- Al2TaAsO8 (Cmmm): r2SCAN hole effective mass (harmonic mean over directions) 1.631 mₑ
- titanium orthosilicate (F-43m): r2SCAN (remark: doubtful) hole effective mass (harmonic mean over directions) 1.649 mₑ
- TiSiC2 (P-4m2): WC hole effective mass (harmonic mean over directions) 1.201 mₑ
- LaAsO3 (R3m): AM05 (remark: doubtful) hole effective mass (harmonic mean over directions) 3.594 mₑ
- LuAlSi2O7 (C2): r2SCAN (remark: doubtful) hole effective mass (harmonic mean over directions) 2.819 mₑ
- SrHgC2O6 (R-3): mBEEF hole effective mass (harmonic mean over directions) 2.139 mₑ
- BiInS3 (Cmc21): rVV10 (remark: doubtful) hole effective mass (harmonic mean over directions) 0.748 mₑ
- Fr3TeSe (P-6): r²SCAN+rVV10 hole effective mass (harmonic mean over directions) 1.135 mₑ